First-principles data

Q: What does PBEsol on HSE06 geometries give for a Si–Si defect pair (SiC–SiC) in 4H-silicon carbide (4H, Q = +1, total spin S = 1/2, both on h-site C, approximate Cs site symmetry)?
A: The total carbon spin population is 0.31 electrons and the total silicon spin population is 0.69 electrons.